Computed values

When the point defect Os_Hf in monoclinic HfO2 (space group P21/c, no. 14) (charge +1, spin 3/2, about C1 symmetry, nucleus: Hf with 7 O at 2.04 to 2.21 Å, 3.19 Å from the atom with the most spin) is calculated with r2SCAN on HSE06 geometries, the net spin on the atom (in its Voronoi cell) is 0.004 electrons.